DFT results

According to HSE06 on r²SCAN+rVV10 geometries, Pca21-phase Hf$_{0.5}$Zr$_{0.5}$O$_2$ doped with 3.12% Al and 3.12% Y (cation-site basis) and containing 1.56% compensating O vacancies (O-site basis) (zero stress, single Hf$_{15}$Zr$_{15}$AlYO$_{63}$ SQS, homogeneous polarization switching via the tetragonal phase) has a calculated bandgap energy (at the transition state) of 5.5 eV.
At the LDA level, (Al, Ce)-codoped Hf$_{0.5}$Zr$_{0.5}$O$_2$ in the antipolar Pbca structure (12.5% and 6.25% cation substitution, respectively, with compensating vacancies at 3.12% of O sites) (cell and ions relaxed to zero stress, single Hf$_{13}$Zr$_{13}$Al$_4$Ce$_2$O$_{62}$ SQS cell) (remark: not checked against measurements) shows a calculated bandgap energy (counting any defect levels) of 1.7 eV.
At the r²SCAN+rVV10 level, Ce-substituted Pca2₁ ZrO$_2$, 6.25% of cation sites ((001)-oriented film at 0% biaxial strain, single Zr$_{30}$Ce$_2$O$_{64}$ special quasirandom structure) (remark: not checked against measurements) shows a calculated bandgap energy (counting any defect levels) of 2.4 eV.
According to LDA, B1-phase GaN with Y occupying 25% of cation sites (cell and ions relaxed to zero stress, single Ga$_{36}$Y$_{12}$N$_{48}$ SQS cell) (remark: the same calculation in HSE06 missed its lab check) has a calculated bandgap energy (counting any defect levels) of 1.8 eV.
At the HSE06 on r²SCAN+rVV10 geometries level, rutile TiO$_2$ with 1 Ti replaced by Hf in a supercell of 8 formula units ((101)-oriented film, in-plane lattice constants fixed to those of RuO$_2$, space group P$\bar{1}$) (remark: not checked against measurements; for one orientation of the dopants) shows a calculated bandgap energy of 3.5 eV.
According to HSE06 on r²SCAN+rVV10 geometries, the perovskite phase of PbTiO$_3$ ((001) film at 0% biaxial strain, space group Amm2) (remark: not checked against measurements) has a calculated bandgap energy of 3.1 eV.
According to HSE06 on r²SCAN+rVV10 geometries, wurtzite ZnO with Ca on 8.33% of the cation sites ((0001) film at +1% biaxial strain, one quasi-random Zn44Ca4O48 cell) (remark: this method missed its lab check) has a calculated bandgap energy (counting any defect levels) of 2.8 eV.
At the LDA level, t-Hf$_{0.5}$Zr$_{0.5}$O$_2$:Cr (P42/nmc) with 12.5% Cr on the cation sublattice and 3.12% charge-compensating V_O on the O sublattice (cell and ions relaxed to zero stress, single Hf$_{14}$Zr$_{14}$Cr$_4$O$_{62}$ SQS cell) (remark: not checked against measurements; the tetragonal cell is distorted, and is tetragonal only on average) shows a calculated bandgap energy (counting any defect levels) of 0.8 eV.
At the r²SCAN+rVV10 level, wurtzite GaN with Sr on 4.17% of the cation sites and Hf on 4.17% of the cation sites (stress-free, one quasi-random Ga44Sr2Hf2N48 cell) (remark: the same calculation in HSE06 missed its lab check) shows a calculated bandgap energy (counting any defect levels) of 2.0 eV.
According to HSE06 on r²SCAN+rVV10 geometries, layered hexagonal (held flat) AlN with B on 16.7% of the cation sites (clamped to the wurtzite phase's (0001) plane at +3% biaxial strain, one quasi-random Al40B8N48 cell) (remark: this method missed its lab check) has a calculated bandgap energy (counting any defect levels) of 4.5 eV.
At the HSE06 on r²SCAN+rVV10 geometries level, indium- and tungsten-doped TiO$_2$ anatase (2 In and 1 W in place of titanium in 8 formula units) (space group P1, fully optimized lattice, most stable atomic arrangement found) (remark: not checked against measurements) shows a calculated bandgap energy of 3.7 eV.
According to r²SCAN+rVV10, Al-doped wurtzite Zn$_{0.67}$Mg$_{0.33}$O with Al on 8.33% of cation sites and charge-compensating vacancies on 4.17% of cation sites (cell and ions relaxed to zero stress, single Zn$_{26}$Mg$_{16}$Al$_4$O$_{48}$ SQS cell) (remark: the same calculation in HSE06 missed its lab check) has a calculated bandgap energy (counting any defect levels) of 1.7 eV.
At the HSE06 level, monoclinic P21/c ZrO$_2$ doped with 18.8% Ti on the cation sites (cell and ions relaxed to zero stress, single Zr$_{26}$Ti$_6$O$_{64}$ SQS cell) (remark: not checked against measurements) shows a calculated bandgap energy (counting any defect levels) of 4.8 eV.
According to HSE06 on r²SCAN+rVV10 geometries, wurtzite GaN doped with 16.7% In on the cation sites (zero stress, single Ga$_{40}$In$_8$N$_{48}$ SQS, homogeneous polarization switching via the nonpolar h-BN-like phase) has a calculated bandgap energy (at the transition state) of 2.3 eV.
According to HSE06 on r²SCAN+rVV10 geometries, B1-phase AlN with Y occupying 25% of cation sites (cell and ions relaxed to zero stress, single Al$_{36}$Y$_{12}$N$_{48}$ SQS cell) (remark: this method missed its lab check) has a calculated bandgap energy (counting any defect levels) of 3.2 eV.
At the HSE06 on r²SCAN+rVV10 geometries level, Ce-substituted Pca2₁ HfO$_2$, 6.25% of cation sites ((001) epitaxial film, biaxial strain of -1%, alloy modelled by one Hf$_{30}$Ce$_2$O$_{64}$ SQS, spatially uniform switching where the spacer layers turn polar and the polar layers turn into spacers) shows a calculated bandgap energy (at the transition state) of 4.3 eV.